antimony telluride (Sb2Te3), primary knock-on antimony atom, tetradymite structure, bonded to 6 Te, 140-atom cell at 0 K, at r2SCAN+rVV10's lattice, kicked about 3° off the line of one of its bonds, away from that neighbour, 3° from pointing at a bonded neighbour, 127° from the c axis, on a line that passes 0.2 Å from the Te atom 3.2 Å ahead, one trajectory after a recoil of 22.6 eV by r²SCAN (remark: not checked against measurements) => potential energy over the perfect crystal's (at the trajectory's highest frame) 12.92 eV
InGaAs2, recoiling Ga atom, CuAu-ordered zinc blende structure, bonded to 4 As, 144-atom cell at 0 K, kicked along [0.33 -1 -0.5], 25° from pointing at a bonded neighbour, on a line that passes 1.0 Å from the As atom 2.3 Å ahead, one trajectory after a recoil of 11.9 eV by RPBE on r²SCAN geometries (remark: not checked against measurements) => potential energy over the perfect crystal's (at the trajectory's highest frame) 8.66 eV